Computed values

We ran r2SCAN+rVV10//rev-vdW-DF2 on the reaction HCOOH* → HCOO* + H* on Ir(111) precovered with 1.9 (Cp) per nm² (1.61 nm² cell) (remark: the same calculation in rev-vdW-DF2 missed its lab check on clean surfaces' barriers; the layer has a lower arrangement that the search missed; the clean surface's cell may differ in width) and found that its E_TS(covered) − E_TS(clean), both relative to the gas phase is -0.09 eV.
When the reaction Ru(cod)(CO)3* + O* → Ru(CO)3* + cyclo[CH(O)CH2CH2CHCHCH2CH2CH]* on Ru(0001) precovered with 7.5 O per nm² (1.59 nm² cell, cod: 1,5-cyclooctadiene) is calculated with RPBE//rev-vdW-DF2 (remark: the barrier may be far too high, as the path may not begin at the reactant's lowest pose; the path's real top is probably higher; only an estimate, as no saddle converged; the clean surface's cell may differ in width; the clean surface's value is doubtful), the E_TS(covered) − E_TS(clean), both relative to the gas phase is 1.44 eV.
We ran optB88-vdW//rev-vdW-DF2 on the reaction Rh(C2H4)2(acac)* → Rh(CH3C(O)CHC(CH2)O)(C2H4)2* + H* on Rh(211) precovered with 4.5 Si per nm² (1.78 nm² cell, acac: acetylacetonate) (remark: the same calculation in rev-vdW-DF2 missed its lab check on clean surfaces' barriers; it binds differently on the clean surface) and found that its E_TS(covered) − E_TS(clean), both relative to the gas phase is 0.16 eV.
When the reaction Mo(CH2CHCH2)4* + O* → Mo(CH2CHCH2)3* + CH2CH(CH2)O* on Mo(110) precovered with 9.1 O per nm² (A = 1.75 nm²) is calculated with rev-vdW-DF2 (remark: this method missed its lab check on clean surfaces' barriers; the barrier may be far too high, as the path may not begin at the reactant's lowest pose; the path's real top is probably higher; only an estimate, as no saddle converged; it binds differently on the clean surface; the clean surface's cell may differ in width; the clean surface's value is doubtful), the E_TS(covered) − E_TS(clean), both relative to the gas phase is 2.19 eV.